Simulation summary

At the HSE06 on r2SCAN+rVV10 geometries level, a 3-layer stack of MoS2 in AbA CaC AbA stacking (sites lettered from the bottom, anions in capitals, in an applied vertical field D/ε0, positive upward, atoms held fixed) (remark: not checked against measurements) shows a computed energy gap in an applied field of -2 V/nm of 1.352 eV, a computed energy gap in an applied field of 0 V/nm of 1.587 eV and a computed energy gap in an applied field of 2 V/nm of 1.352 eV.